DFT results

[PET-MAD-S 1.6 (machine-learned potential)] ordered Ba0.5Sr0.5FBr in No. 166: atomic volume = 28.6 Å³/atom
[MACE-MPA-0 (machine-learned potential)] ordered Hf0.5Zr0.5TaO4 in No. 6: enthalpy of formation = -3.14 eV atom⁻¹
[PBE+U] MnBi2Te4, sheet, -0.8% biaxial strain in its plane: ionization energy = 4.79 eV
[PET-MAD-S 1.6+D3(BJ) (machine-learned potential)] YGa2N3 in P3m1 (remark: without LO-TO splitting): ω_max(Γ) = 762 cm^-1
[r2SCAN meta-GGA] WTi3Si2Ge2 in Pmm2: D(E) averaged from about 0.2 eV below to about 0.2 eV above EF = 0.445 states/eV per atom
[PBE+U] Sr3B2V3O12 in P-62m: atomic volume = 12.3 Å³/atom
[DFT (PBEsol)] ordered ZrSe1.5S0.5, ultrathin sheet, ε_biax = +1.5% in plane: mean NN distance = 2.619 angstrom, distance between the outermost atomic planes = 3.148 angstrom, shortest Zr–neighbor distance in the first coordination shell = 2.553 angstrom, largest Zr–ligand distance in the first coordination shell = 2.702 angstrom
[SevenNet-l3i5 (machine-learned potential)] Cu3CSe in Pmmm: lowest ω_opt(Γ) (< 0 if imaginary) = -82.22 cm^-1